Computed values

MACE-MPA-0 (machine-learned potential) gives the Na2HgO2 (100) surface (I4/mmm) (3.5 Å film) an E_surf of 0.3 J/m^2. DFT (PBEsol) predicts that the (110) surface of Ta2V (I4/mmm) (11.2 Å film) has an E_surf of 2.6 J/m^2.